DFT-r2SCAN predicts that SrMgOsO$_6$ in P312, #149 has an electron effective mass of 1.20 electron masses.
DFT-r2SCAN predicts that yttrium scandate (YScO$_3$) in Pnma, #62 has an electron effective mass of 2.90 electron masses.
DFT-r2SCAN gives NaPrCr$_2$O$_8$ in I$\bar{4}$m2, #119 an electron effective mass of 1.30 electron masses.
DFT-r2SCAN gives terbium oxyhydroxide (TbO(OH)) in P2$_1$/m, #11 an electron effective mass of 0.47 electron masses.